Within mBEEF, the (010) surface of Bi4SeTe5 in C2/m (8.7 Å film) is found to have a calculated VBM–CBM gap of 0.33 eV.

monoclinic In$_3$BiSe in P2$_1$/m, monoclinic was studied in DFT (r2SCAN), where its calculated VBM–CBM gap equals 0.00 eV.

Within DFT-PBEsol, cubic Ta$_3$V$_5$Mo$_4$Os$_4$ in P$\bar{4}$3m, cubic is found to have a calculated VBM–CBM gap of 0.00 eV.

Within hybrid DFT (HSE06), monoclinic Ba$_2$CN$_2$I$_2$(010) surface in C2/m, monoclinic (4.7 Å film) is found to have a calculated VBM–CBM gap of 4.17 eV.

monoclinic HfNbCrN$_3$ in C2/m, monoclinic was studied in hybrid DFT (HSE06) (remark: not the ground state), where its calculated VBM–CBM gap equals 0.00 eV.

Within HSE12s+SOC, monoclinic Ba$_6$PtS$_5$ in C2/m, monoclinic is found to have a calculated VBM–CBM gap of 3.09 eV.

rhombohedral Ca$_2$Mg$_4$Zn in R$\bar{3}$m, rhombohedral was studied in DFT-PBEsol, where its calculated VBM–CBM gap equals 0.00 eV.

The (11-20) surface of YScPd2Ga2 in P-3m1 (6.6 Å film) was studied in hybrid DFT (HSE06), where its calculated VBM–CBM gap equals 0.00 eV.

Within HSEsol, orthorhombic SrLaVO$_4$ in Cmcm, orthorhombic (remark: doubtful) is found to have a calculated VBM–CBM gap of 0.56 eV.

Ca2Sn2Se3S in I4/mmm was studied in MS2, where its calculated VBM–CBM gap equals 0.00 eV.

Within rSCAN, trigonal Mn$_2$CoFe$_3$ in P$\bar{3}$m1, trigonal is found to have a calculated VBM–CBM gap of 0.00 eV.

Within hybrid DFT (HSE06), orthorhombic CsBeF$_3$ in P2$_1$2$_1$2$_1$, orthorhombic is found to have a calculated VBM–CBM gap of 8.92 eV.

Within hybrid DFT (HSE06), the (100) surface of CoNbGe2 in P4/nmm (9.2 Å film) is found to have a calculated VBM–CBM gap of 0.00 eV.

The (10-10) surface of Ca6NiSb2 in P-62m (21.4 Å film) was studied in DFT (r2SCAN), where its calculated VBM–CBM gap equals 0.00 eV.

The (110) surface of Y2PdGa in Fm-3m (5.0 Å film) was studied in hybrid DFT (HSE06), where its calculated VBM–CBM gap equals 0.00 eV.

orthorhombic CdHg$_2$Zn$_2$Se$_5$(010) surface in Imm2, orthorhombic (6.3 Å film) was studied in HISS, where its calculated VBM–CBM gap equals 2.03 eV.